| crystal | symmetry | case | functional | remark | result |
|---|---|---|---|---|---|
| CoAl film grown by thermal ALD from successive Co(CH2CHCH2)(CO)3, Al(CH3)3 and H2 exposures, in that order, on Al/Co-terminated CoAl(110) | - | doses: 10 Pa for 2 s then 100 Pa for 10 s then 100 Pa for 10 s, with 5 s purges | a mean-field microkinetic model on RPBE//rev-vdW-DF2 (worse than guessing on published processes) | this model missed its lab check; growth from the precursor alone may be false; the model has no sink for the precursor's carbon, so any that stays limits growth; no growth of CoAl, with solid C favoured; that may be false, as this functional puts deposition too far uphill; not yet steady | net Al growth per cycle (200 °C) 0.00 atoms/nm²; net Co growth per cycle (200 °C) 0.00 atoms/nm² |
| a-InGaZnO4 obtained at a quenching rate of 270 K ps⁻¹ | - | O atom (bonded to 1 In and 2 Ga; 3.71 Å from the defect) at an O vacancy holding one H (charge +1; as H on metal; the missing O was bonded to 1 In, 1 Ga and 2 Zn; nearest metals Ga at 1.9 Å, Zn at 2.4 Å, Zn at 2.5 Å, In at 2.8 Å and Ga at 3.3 Å) | HSE06 on r2SCAN geometries | such values missed their lab check; a learned potential made the glass | quadrupole coupling C_Q of ¹⁷O 5.72 MHz |
| decomposition of adsorbed IrH(PF3)3 to adsorbed IrH(PF3)2 and adsorbed PF3 on the Ir(111) surface | - | - | harmonic transition-state theory on RPBE//rev-vdW-DF2 | the saddle is mainly another motion than the bond's breaking | log10 of the forward rate constant in s⁻¹ (200 °C) 11.8; log10 of the forward rate constant in s⁻¹ (300 °C) 11.9; log10 of the forward rate constant in s⁻¹ (400 °C) 11.9; log10 of the backward rate constant in s⁻¹ (300 °C, per site at unit coverages) 4.1 |
| BaTl4 | C2/m, No. 12 | r2SCAN structure, axes b < c < a | HSE06 | - | mean Fermi velocity 6.66 ×10⁵ m/s |
| F-terminated Si(111) with one F per top-layer Si atom | - | etch step (*Si)3Si• + BCl3(g) → (*Si)3SiCl + BCl2(g) (the dangling bond taking Cl from BCl3), 1.15 nm² cell | r2SCAN+rVV10 | not checked against measurements | adsorption energy before reaction (negative if bound) -0.29 eV; reaction energy (from the separated reactants to the separated products) 0.85 eV; reaction energy (from the separated reactants to the adsorbed products, before desorption) 0.65 eV; desorption energy of the gaseous product 0.20 eV |
| gaseous tetrakis(dimethylamido)molybdenum (Mo(NMe2)4) | - | Mo atom (bonded to 4 N), isolated molecule | r2SCAN ΔSCF on r2SCAN+rVV10 geometries | its lab check passed, but lacked some of these elements; less sure for a transition metal in a compound | core-level Mo 3d5/2 binding-energy shift (relative to Mo bonded to 6 C in gaseous hexacarbonylmolybdenum) -1.35 eV; initial-state part of the Mo 3d5/2 shift (relative to Mo bonded to 6 C in gaseous hexacarbonylmolybdenum) -1.39 eV; final-state (screening) part of the Mo 3d5/2 shift (relative to Mo bonded to 6 C in gaseous hexacarbonylmolybdenum) 0.04 eV |
| tin-doped ZrO2, monoclinic P21/c polymorph, 3.12% cation-site doping | - | stress-free, one quasi-random Zr31SnO64 cell | r2SCAN+rVV10 | - | mean Born effective charge of Sn 4.61 e; mean Born effective charge of Zr 5.30 e; mean Born effective charge of O -2.64 e |
| bimolecular gas-phase abstraction step CH3 + GeH4 → CH4 + GeH3 | - | - | transition-state theory with Eckart tunneling on PW6B95-D3(BJ)//ωB97X-D3(BJ) | - | log10 of the rate constant in cm³ molecule⁻¹ s⁻¹ (100 °C, high-pressure limit) -13.0; log10 of the rate constant in cm³ molecule⁻¹ s⁻¹ (200 °C, high-pressure limit) -12.5; log10 of the rate constant in cm³ molecule⁻¹ s⁻¹ (300 °C, high-pressure limit) -12.2; log10 of the rate constant in cm³ molecule⁻¹ s⁻¹ (400 °C, high-pressure limit) -11.9 |
| β-Ga2O3 | C2/m | vacancy on Ga's site, octahedral Ga site, charge -3, no free-carrier scattering, 1e20 defects/cm³, axes b < c < a | r2SCAN + T-matrix and Boltzmann transport | this method missed its lab check on dopants that give free carriers; the defect's scattering is probably a little low; a lower structure may have been missed; this charge state may not be the stable one | lattice thermal conductivity at 300 K (along a) 10.6 W/(m K); lattice thermal conductivity at 300 K (along b) 16.1 W/(m K); lattice thermal conductivity at 300 K (perpendicular to a and b) 14.3 W/(m K) |
| solid Ga2(C2H4S2)2(Me)2 (C2H4S2 has SMILES [S-]CC[S-]) | - | molecular crystal, space group P-1, 1 formula unit per primitive cell | rev-vdW-DF2 | - | mean Ga-S bond length 2.357 Å; mean Ga-C bond length 1.958 Å; shortest intermolecular S-H contact 2.85 Å; shortest intermolecular C-H contact 2.96 Å; shortest intermolecular H-H contact 2.40 Å; shortest intermolecular Ga-S contact 4.23 Å |
| TiN(100) (clean surface) | - | reaction RuO4 → RuO3* + O* at a full inhibitor layer of acetylacetone (enol) (bound by Hacac → C5H7O2* + ½ H2; 3.4 per nm²), 1.78 nm² cell, gas at 10 Pa | transition-state theory on optB88-vdW//r2SCAN+rVV10 | not checked against measurements; each molecule is taken to wait as the bound ion; from a constrained structure, not a true saddle; its electronic state is in doubt; the adsorbed precursor is ionized, so this holds only at about one per cell; the rate leaves out the wait in a deeper state, so may be far too fast; the top may be a constrained point on the way into the layer; with estimated vibrations | log10 of the net rate per site in s⁻¹, ignoring competing reactions (150 °C) -0.6; log10 of the net rate per site in s⁻¹, ignoring competing reactions (250 °C) 1.8; log10 of the net rate per site in s⁻¹, ignoring competing reactions (350 °C) 3.3 |
| clean Si-Co-Si trilayer-terminated CoSi2(111) | - | surface Co atom (bonded to 7 Si, and to Cl and Ti of the adsorbate; 0.4 Å below the adsorbate-free surface's top heavy atom) beside reacted TiCl4 (split into Cl3Ti (on Co and Si) and Cl (on Co and Si)), coverage 0.91 per nm² | r2SCAN on r2SCAN+rVV10 geometries | other products may be lower | Bader charge of Co (ground state) -0.75 e; Bader charge of Co (with the core hole, counting its charge) -0.51 e |